- K2LiF3 (potassium lithium fluoride) [C2/c, monoclinic]: r2SCAN mean atomic volume 15.7 Å3/atom